DFT results

Within optB88-vdW, GeIn2Te4 in R3m is found to have a theoretical E_gap of 0.00 eV. Within PBEsol+SOC, VBe2 in P6_3/mmc (with the lattice vectors of Be2Mo) is found to have a theoretical E_gap of 0.00 eV. Y2S in P4/nmm was studied in DFT (r2SCAN), where its theoretical E_gap equals 0.00 eV. Zn5CdS3Te3 in P3m1 was studied in DFT-PBEsol, where its theoretical E_gap equals 0.00 eV. Within HISS, SbGa3N2As2 in P3m1 is found to have a theoretical E_gap of 0.00 eV. Within r²SCAN0, Na4OI2 in I4/mmm is found to have a theoretical E_gap of 4.79 eV. Ag3ScY in Cmcm was studied in r²SCAN+D3(BJ)-ATM+SOC, where its theoretical E_gap equals 0.00 eV. zinc blende Si0.5Ge0.5 in F-43m was studied in TPSSh, where its theoretical E_gap equals 1.06 eV. As measured, Si0.5Ge0.5 (alloy, amorphous) has an optical gap of 1.43 eV (film, hydrogenated a-Si,Ge:H, about 50 at.% Ge, magnetron sputtered, Tauc plot). Within rVV10, Hf2SnS3Se3 in P3m1 is found to have a theoretical E_gap of 0.20 eV. Within GW (G0W0@r²SCAN), MgSiO3 in R32 (under 4 GPa) is found to have a theoretical E_gap of 8.57 eV. When MgSiO3 (enstatite, Pbca) at ambient pressure is measured, the band gap is 8.8 eV (300 K, normal-incidence specular reflectance). ordered PbS0.75Se0.25 in P4/mmm (with the lattice vectors of Ca4S3Se) was studied in r²SCAN0, where its theoretical E_gap equals 0.89 eV. Pb2AlNaO6 in R3 was studied in DFT (r2SCAN), where its theoretical E_gap equals 1.00 eV.